Computed values

At the r2SCAN meta-GGA level, cubic perovskite RbHgF3 shows a field gradient Vzz (Rb) of 0.00 ×10²¹ V/m², a field gradient Vzz (Hg) of 0.00 ×10²¹ V/m², a field gradient Vzz (F) of 11.3 ×10²¹ V/m² and a field gradient's asymmetry (F) of 0.00.

According to r2SCAN meta-GGA, hexagonal Zr6Ge2B [#189] has a width of hyperbolic range of 0.00 eV and a mean interband ε2 from 800 to 2500 nm of 27.

At the r2SCAN meta-GGA level, hexagonal YbCuPb [#194] shows a shear modulus of 31.7 GPa, a Young's modulus of 80.5 GPa, a Poisson ratio of 0.27, a density of 10.9 g/cm³, a hydrostatic bulk modulus of 53.8 GPa and a universal anisotropy index of 0.42.

At the r²SCAN+U level, Sr3Cr2ZrO9 [C2] shows a Neel temperature of 90 K, a mean field temperature of 168 K, a Curie Weiss temperature of 2.6 K, a magnon bandwidth of 74 meV, a fastest magnon speed of 14 km/s and a slowest magnon speed of 5.4 km/s.

At the r2SCAN meta-GGA level, L21 Ni2NbAl shows a nearest neighbours (Ni–Al) of 2.58 Å and a nearest neighbours (Ni–Nb) of 2.58 Å.

According to r2SCAN meta-GGA, orthorhombic ZnPt3O6 [#65] has a theoretical least direct gap slope with log volume of -2.83 eV and a hydrostatic bulk modulus of 221 GPa.

According to r2SCAN meta-GGA, monoclinic Sc2GaGe [#11] (remark: metallic, and in good metals electrons carry most of the heat) has a bulk over shear modulus of 1.42, a longitudinal sound speed of 5.97 km/s, a transverse sound speed of 3.60 km/s, a mean sound speed of 3.98 km/s, a Debye temperature of 440 K and a minimum lattice thermal conductivity of 1.0 W/(m K).

According to r2SCAN meta-GGA, monoclinic CoPd2Se4 [#12] has a states at the Fermi level per eV per atom of its element (Co 3d) of 0.55, a states at the Fermi level per eV per atom of its element (Pd 4d) of 0.35 and a states at the Fermi level per eV per atom of its element (Se 4p) of 0.39.